formula & symmetry & functional & density [g/cm³] & energy above competing phases [meV/atom] & cohesive energy [eV/atom] \\
\hline
LiP3H2 & #9 & DFT-r2SCAN & 1.69 & 24 & 2.97 \\